Calculated properties

rearranged form of amorphous Si3N4 with F and NH, after replacing 3.4 N per nm² by 3 F each, reaction N(surface) + 3/2 F2(g) → 3 F(surface) + 1/2 N2(g), 1.16 nm² cell | RPBE//r2SCAN+rVV10 (remark: not checked against measurements; a rebuilt layer, which a real surface needn't reach; its edge-sharing tetrahedra may be unusually reactive; one patch of a glass that a learned potential made) | ΔE_r averaged over coverage from 0 to this value -10.59 eV
3C-SiC, Cl_i center | r2SCAN with HSE06 band edges (remark: a lower state may be missing) | highest stable charge state 1 e | lowest stable defect charge state 0.00 e
Ge-doped monoclinic Hf0.5Zr0.5O2 (P21/c) with 6.25% of cation sites substituted, clamped to the polar phase's (001) plane at +3% biaxial strain, in its own lowest orientation, one quasi-random Hf15Zr15Ge2O64 cell | r2SCAN+rVV10 | ECN of Ge 5.1 | mean bond length around Ge 1.902 Å | ECN of Hf 6.4 | mean bond length around Hf 2.125 Å | ECN of Zr 6.4 | mean bond length around Zr 2.135 Å
perovskite CaZrO3, (111) film at -2% biaxial strain, space group P21/c, pseudocubic axes a ≤ b ≤ c, single domain at 0 K and fixed strain | GGA-PBEsol (remark: not checked against measurements) | relative permittivity normal to the film between −1 and +1 MV/cm 40.5 | out-of-plane induced polarization at 1 MV/cm 3.50 μC cm⁻² | stored energy density U (E = 1 MV/cm, out of plane) 1.74 J/cm³
Sn_6 cluster on α-cristobalite SiO2(101) with 4.9 single silanols per nm², lowest flat-lying form | r2SCAN+rVV10 (remark: the flat form isn't level) | minimum Sn-Sn interatomic distance in the cluster 2.79 Å | shortest distance to a surface O atom 2.54 Å | cluster charge by Bader (QTAIM) partitioning 0.19 e | Hirshfeld-partitioned net spin moment on the supported cluster 0.0 Bohr magnetons | metal–support adhesion energy of the whole cluster, with the free cluster held in its adsorbed shape (positive if bound) 0.99 eV
star-C4 adsorbed on Al/Sc-terminated Al3Sc(111), star-C4: three bare carbon atoms around a fourth | r2SCAN+rVV10//rev-vdW-DF2 (remark: the same calculation in rev-vdW-DF2 missed its lab check) | ΔE_f [CH4(g)/H2(g) reference] 7.38 eV
amorphous SiO2 with a monoclinic HfO2(001) overlayer, O atom (bonded to 2 Hf at 1.92 to 1.93 Å with an angle of 139°; 2.3 Å from the defect's centre; 0.3 Å into the monoclinic HfO2 from the interface) at interstitial H (charge -1; 1.2 Å into the monoclinic HfO2 from the interface) in a stack | r2SCAN ΔSCF on HSE06 geometries (remark: atoms' shifts narrowly missed their lab check; one small model of the interface) | E_B(O 1s, with defect) − E_B(O 1s, same atom without defect) -0.47 eV
ZnInGaO4 in R3m, K on Zn's site | r2SCAN with HSE06 band edges + a polaron self-interaction correction (remark: the host's gap may be too narrow; this method missed its lab check) | (0/-1) CTL above the VBM 1.02 eV | (0/-1) CTL below the CBM 2.01 eV